According to r2SCAN, trigonal Ti$_{8}$Mo$_{4}$CN$_{3}$ in P$\bar{3}$m1 (at 4 GPa) has a D(E) averaged from about 0.4 eV below to about 0.4 eV above E$_{F}$ of 0.816 states/eV per atom.

At the revTPSS level, Hf2TiN3 in C2/m shows a D(E) averaged from about 0.4 eV below to about 0.4 eV above E$_{F}$ of 0.339 states/eV per atom.